Zn₄InGaO₇ (space group P6₃/mmc), +1.2% biaxial strain in the (0001) plane | PBEsol (remark: doubtful) | ε(0): 12